r2SCAN meta-GGA gives V_O with added H near the a-SiO2/a-InGaZnO4 interface (model 2) (in the amorphous InGaZnO4, 1.3 Å away from interface 2) (remark: one site in one model; the passivant doesn't stay bonded at the defect; its depth differs with its charge; this method missed its lab check) an O-H bond length, charge state +3 of 0.998 Å, a harmonic ν(O-H) at charge state +3 of 3068 cm^-1, an anharmonic oxygen-hydrogen stretching wavenumber, charge +3 of 2653 cm^-1, a harmonic O-D bond-stretching wavenumber, charge state q = +3 of 2234 cm^-1 and an anharmonic O–D stretching-mode wavenumber (q = +3) of 2022 cm^-1.
r2SCAN meta-GGA predicts that N_O + H near the interface of amorphous HfO2 on amorphous InGaZn4O7 (in the amorphous InGaZn4O7, 0.5 Å away from interface 1) (remark: one site in one model; the passivant doesn't stay bonded at the defect; its depth differs with its charge; this method missed its lab check) has an O-H bond length, charge state +4 of 0.987 Å, a harmonic ν(O-H) at charge state +4 of 3371 cm^-1, an anharmonic oxygen-hydrogen stretching wavenumber, charge +4 of 3107 cm^-1, a harmonic O-D bond-stretching wavenumber, charge state q = +4 of 2454 cm^-1 and an anharmonic O–D stretching-mode wavenumber (q = +4) of 2316 cm^-1.
r2SCAN meta-GGA predicts that a Zn vacancy with added 2 H near the interface of amorphous Al2O3 on amorphous InGaZn4O7 (2.4 Å into the amorphous InGaZn4O7 from interface 1) (remark: one site in one model; this method missed its lab check) has an O-H bond length, charge state 0 of 0.976 Å, a harmonic ν(O-H) at charge state 0 of 3498 cm^-1, an anharmonic oxygen-hydrogen stretching wavenumber, charge 0 of 3250 cm^-1, a harmonic O-D bond-stretching wavenumber, charge state q = 0 of 2547 cm^-1 and an anharmonic O–D stretching-mode wavenumber (q = 0) of 2416 cm^-1.
r2SCAN meta-GGA predicts that a Si dangling bond (backed by two Si and one O) with added OH near the interface of HfO2 on Si(001) (0.6 Å into the silicon from its lower (001) interface with HfO2 (interface 2)) (remark: one site in one model; this method missed its lab check) has an O-H bond length, charge state 0 of 0.982 Å, a harmonic ν(O-H) at charge state 0 of 3367 cm^-1, an anharmonic oxygen-hydrogen stretching wavenumber, charge 0 of 3065 cm^-1, a harmonic O-D bond-stretching wavenumber, charge state q = 0 of 2451 cm^-1 and an anharmonic O–D stretching-mode wavenumber (q = 0) of 2293 cm^-1.
r2SCAN meta-GGA gives Sn_Ga + H near the interface of amorphous Al2O3 on amorphous InGaZnO4 (in the amorphous InGaZnO4, 6.9 Å away from interface 1) (remark: one site in one model; this method missed its lab check) an O-H bond length, charge state +2 of 0.992 Å, a harmonic ν(O-H) at charge state +2 of 3189 cm^-1, an anharmonic oxygen-hydrogen stretching wavenumber, charge +2 of 2846 cm^-1, a harmonic O-D bond-stretching wavenumber, charge state q = +2 of 2322 cm^-1 and an anharmonic O–D stretching-mode wavenumber (q = +2) of 2143 cm^-1.
r2SCAN meta-GGA gives a Si dangling bond (backed by three Si) with added OH near the interface of Al2O3 on Si(001) (top interface Al2O3/Si(001), no. 1, 0.9 Å on the Si side) (remark: one site in one model; the passivant also bonds to other atoms; this method missed its lab check) an O-H bond length, charge state 0 of 0.991 Å, a harmonic ν(O-H) at charge state 0 of 3188 cm^-1, an anharmonic oxygen-hydrogen stretching wavenumber, charge 0 of 2830 cm^-1, a harmonic O-D bond-stretching wavenumber, charge state q = 0 of 2321 cm^-1 and an anharmonic O–D stretching-mode wavenumber (q = 0) of 2135 cm^-1.
r2SCAN meta-GGA gives an O vacancy with added H and F near the interface of amorphous HfO2 on amorphous In3GaZn2O8 (0.1 Å into the amorphous HfO2 from interface 1) (remark: one site in one model; this method missed its lab check) an O-H bond length, charge state +2 of 0.969 Å, a harmonic ν(O-H) at charge state +2 of 3675 cm^-1, an anharmonic oxygen-hydrogen stretching wavenumber, charge +2 of 3491 cm^-1, a harmonic O-D bond-stretching wavenumber, charge state q = +2 of 2675 cm^-1 and an anharmonic O–D stretching-mode wavenumber (q = +2) of 2577 cm^-1.
r2SCAN+rVV10 predicts that an O dangling bond (backed by two Hf) with added H near the interface of amorphous HfO2 on monolayer WSe2 (1.6 Å into the amorphous HfO2 from interface 1) (remark: one site in one model; this method missed its lab check) has an O-H bond length, charge state 0 of 0.968 Å, a harmonic ν(O-H) at charge state 0 of 3691 cm^-1, an anharmonic oxygen-hydrogen stretching wavenumber, charge 0 of 3488 cm^-1, a harmonic O-D bond-stretching wavenumber, charge state q = 0 of 2687 cm^-1 and an anharmonic O–D stretching-mode wavenumber (q = 0) of 2579 cm^-1.
r2SCAN meta-GGA gives an O vacancy with added 2 H near the interface of amorphous Al2O3 on bixbyite In2O3(001) (5.2 Å into the amorphous Al2O3 from interface 1) (remark: one site in one model; the passivant doesn't stay bonded at the defect; this method missed its lab check) an O-H bond length, charge state +4 of 0.962 Å, a harmonic ν(O-H) at charge state +4 of 3803 cm^-1, an anharmonic oxygen-hydrogen stretching wavenumber, charge +4 of 3636 cm^-1, a harmonic O-D bond-stretching wavenumber, charge state q = +4 of 2768 cm^-1 and an anharmonic O–D stretching-mode wavenumber (q = +4) of 2679 cm^-1.
r2SCAN meta-GGA predicts that a regular Si-Si bond with added H and OH near the interface of SiO2 on Si(001) (model 2) (1.9 Å into the Si from interface 1) (remark: one site in one model; this method missed its lab check) has an O-H bond length, charge state 0 of 0.967 Å, a harmonic ν(O-H) at charge state 0 of 3678 cm^-1, an anharmonic oxygen-hydrogen stretching wavenumber, charge 0 of 3469 cm^-1, a harmonic O-D bond-stretching wavenumber, charge state q = 0 of 2677 cm^-1 and an anharmonic O–D stretching-mode wavenumber (q = 0) of 2566 cm^-1.
r2SCAN meta-GGA gives an O vacancy with added H and F near the interface of amorphous Al2O3 on amorphous In3GaZn2O8 (0.4 Å into the amorphous Al2O3 from interface 1) (remark: one site in one model; this method missed its lab check) an O-H bond length, charge state +2 of 0.974 Å, a harmonic ν(O-H) at charge state +2 of 3602 cm^-1, an anharmonic oxygen-hydrogen stretching wavenumber, charge +2 of 3417 cm^-1, a harmonic O-D bond-stretching wavenumber, charge state q = +2 of 2622 cm^-1 and an anharmonic O–D stretching-mode wavenumber (q = +2) of 2524 cm^-1.
r2SCAN meta-GGA gives V_O with H and F added, near the amorphous HfO2/amorphous InGa3Zn2O8 interface (in the amorphous InGa3Zn2O8, 0.7 Å away from interface 1) (remark: one site in one model; this method missed its lab check) an O-H bond length, charge state +2 of 0.987 Å, a harmonic ν(O-H) at charge state +2 of 3282 cm^-1, an anharmonic oxygen-hydrogen stretching wavenumber, charge +2 of 2949 cm^-1, a harmonic O-D bond-stretching wavenumber, charge state q = +2 of 2389 cm^-1 and an anharmonic O–D stretching-mode wavenumber (q = +2) of 2216 cm^-1.